{"formula": "indium monophosphide (InP)", "xc": "r2SCAN", "remark": "doubtful", "νH": 0.285, "isotropic aggregate VS [km/s]": 2.704, "elastic-constant Debye temperature TD [K]": 303.9, "observed": "Poisson's ratio 0.36, transverse speed of sound 3.1 km/s (zincblende, 300 K), Debye temperature 412 K (sphalerite, 140 K, calorimetric, from heat capacity at the stated temperature)"}